Calculated properties

Sn4Ni2Pd in R-3m, neutral vacancy on the Sn sublattice (10-fold site), 28-atom supercell
functional: r2SCAN meta-GGA
density of states within about 0.4 eV of the Fermi level: 0.389 states/eV per atom

A15 V3Ir in Pm-3n, Ni substituting for Ir, 1 in 8
functional: DFT (PBEsol)
density of states within about 0.4 eV of the Fermi level: 0.876 states/eV per atom

InGeGaTe3 in P3m1
functional: MS0
density of states within about 0.4 eV of the Fermi level: 0.365 states/eV per atom

NiIr9Ti2 in P4/mmm, neutral vacancy on the Ni sublattice, 48-atom supercell
functional: r2SCAN meta-GGA
density of states within about 0.4 eV of the Fermi level: 0.881 states/eV per atom